Calculated properties

| compound | system | method | remark | apparent activation energy relative to the separated reactants [eV] | ΔETS, inhibited minus uninhibited surface, each at its best site [eV] |
|---|---|---|---|---|---|
| bare TiN(100) | reaction W(CO)6 → W(CO)5* + CO* at a full inhibitor layer of aniline (bound by aniline → C6H6N* + ½ H2; 4.5 per nm²), 1.78 nm² cell | optB88-vdW//r2SCAN+rVV10 | not checked against measurements; an unconfirmed saddle | 1.87 | 2.72 |